First-principles data

[r2SCAN+rVV10] dicobalt hexacarbonyl tert-butylacetylene adsorbed on amorphous SiO2 with 4.1 Si-CH3 per nm², adsorbed as the whole molecule, 0.69 per square nanometre (remark: not checked against measurements; one small patch, and a learned potential made the glass): E_slab+ads − E_slab − E_ads,free = -0.72 eV